Computed values

With MACE-MPA-0 (machine-learned potential), we obtain for MnRh2Al4 (space group P4/mmm, tetragonal) an elastic constant C44 of 93.47 GPa, a highest zone-centre vibration of the computed cell of 363.7 cm⁻¹, a Poisson's ratio (Hill average) of 0.274, a longitudinal speed of sound in a polycrystal of 6.421 km/s, a transverse speed of sound in a polycrystal of 3.581 km/s and an elastic Debye temperature of 484.4 K. With PET-MAD-S 1.6 (machine-learned potential), we obtain for Sn7Pb6Si (space group R3m) an elastic constant C44 of 13.56 GPa, a Poisson's ratio (Hill average) of 0.321, a longitudinal speed of sound in a polycrystal of 2.929 km/s, a transverse speed of sound in a polycrystal of 1.503 km/s and an elastic Debye temperature of 150.7 K. Calculations on CsOsF6 (space group R-3m, rhombohedral) with GGA-PBEsol yield an elastic constant C44 of 2.80 GPa and a largest spin moment on one atom of 2.167 μB. Calculations on LaRu2AsP (space group I4mm, tetragonal) with PET-OMat-S (machine-learned potential) yield an elastic constant C44 of 35.46 GPa, a Poisson's ratio (Hill average) of 0.288, a longitudinal speed of sound in a polycrystal of 4.557 km/s, a transverse speed of sound in a polycrystal of 2.485 km/s and an elastic Debye temperature of 312.1 K. With r²SCAN, we obtain for LiVRhTl (space group F-43m, cubic) an elastic constant C44 of 43.81 GPa, a Poisson's ratio (Hill average) of 0.386, a longitudinal speed of sound in a polycrystal of 4.284 km/s, a transverse speed of sound in a polycrystal of 1.844 km/s and an elastic Debye temperature of 250.3 K. With r²SCAN, we obtain for Zr5Si2C3 (space group R-3m, rhombohedral) (on the lattice of Zr5Ga2C3) an elastic constant C44 of 101.2 GPa, a Poisson's ratio (Hill average) of 0.205, a longitudinal speed of sound in a polycrystal of 6.966 km/s, a transverse speed of sound in a polycrystal of 4.244 km/s and an elastic Debye temperature of 551.0 K. With PET-OMat-S (machine-learned potential), we obtain for AgNi8In3 (space group R3m, rhombohedral) an elastic constant C44 of 36.19 GPa, a Poisson's ratio (Hill average) of 0.366, a longitudinal speed of sound in a polycrystal of 4.516 km/s, a transverse speed of sound in a polycrystal of 2.073 km/s and an elastic Debye temperature of 290.3 K. With PET-OMat-S (machine-learned potential), we obtain for CrCu5As (space group P4/mmm) (remark: not the ground state; doubtful: it relaxed to a cell whose proportions differ from the given one's by over 8%) an elastic constant C44 of 37.22 GPa, a Poisson's ratio (Hill average) of 0.391, a longitudinal speed of sound in a polycrystal of 4.296 km/s, a transverse speed of sound in a polycrystal of 1.820 km/s and an elastic Debye temperature of 253.9 K.